DFT results

homogeneous gas-phase protolytic reaction between HfCl3I and HI producing HfCl2I2 and HCl
functional: ωB97X-D3(BJ)
length of the new hafnium–iodine bond in the first reaction product: 2.65 Å
Mayer bond index for the Hf-I bond formed in the first product: 1.23
Hf Hirshfeld charge (first product): 0.52 e
interatomic distance R(H-Cl) of the newly created bond in the second product: 1.28 Å
BO_Mayer(H–Cl) of the new bond in product 2: 0.99

HfI4 + SiF2 → Hf(SiF2I)I3 (insertion, gas phase)
functional: ωB97X-D3(BJ)
r(Hf–I) of the reacting bond in the first reactant: 2.64 Å
Mayer bond index for the Hf-I bond that reacts in the first reactant: 1.26
Hirshfeld stockholder charge of the first reactant's hafnium atom: 0.39 e